Simulation summary

At the PBEsol level, a neutral Nb-on-Ta antisite in TaNb2CN2 (P-6m2) (under +1.5% of biaxial strain in the (0001) plane (on the ordered crystal's own axes), 24-atom cell, from the pure elements) shows a defect formation energy of -0.05 eV. At the r2SCAN level, a neutral vacancy on the nickel sublattice in half-Heusler ScNiSb (F4̄3m) (24-atom cell) shows a mean radial displacement of the defect's first coordination shell (positive outward) of -0.036 Å and a maximum atomic displacement in the host lattice of 0.105 Å.